Calculated properties

r²SCAN+U predicts that FeMnRbF6 (space group F-43m, no. 216) has a net magnetic moment of 0.00 μB per atom.